With PET-MAD, on structures that it relaxed and DFT didn't, we obtain for Pt₈Ni₃Co₄(1015) (space group I4/mmm, no. 139) (remark: on (1 0 15), O next to Co, H to Pt) a barrier to splitting gaseous H2O by a learned potential, which relaxed the structures of 0.03 eV, a barrier to splitting adsorbed H2O by a learned potential, which relaxed the structures of 0.72 eV and a transition-state energy for splitting H2O by a learned potential, which relaxed the structures of 0.03 eV.
Calculations on MnBa₂O₃(010) (space group C2/c, no. 15) with PET-MAD, on structures that it relaxed and DFT didn't (remark: on (010), with the saddle 0.83 eV below the gas) yield a barrier to splitting gaseous H2O by a learned potential, which relaxed the structures of 0.00 eV.
Calculations on the (001) surface of Ni3Be2 (space group I4/mmm) with PET-MAD, on structures that it relaxed and DFT didn't (remark: on the second side of (001), nearest to Ni) yield a barrier to splitting gaseous H2O by a learned potential, which relaxed the structures of 0.01 eV, a barrier to splitting adsorbed H2O by a learned potential, which relaxed the structures of 0.64 eV, a transition-state energy for splitting H2O by a learned potential, which relaxed the structures of 0.01 eV and an energy of H2O's fragments side by side by a learned potential, which relaxed the structures of -1.23 eV.
Calculations on Ti₂BC(40-3) (space group C2/m, no. 12) with PET-MAD, on structures that it relaxed and DFT didn't (remark: on (40−3), with the saddle 1.02 eV below the gas) yield a barrier to splitting gaseous H2O by a learned potential, which relaxed the structures of 0.00 eV.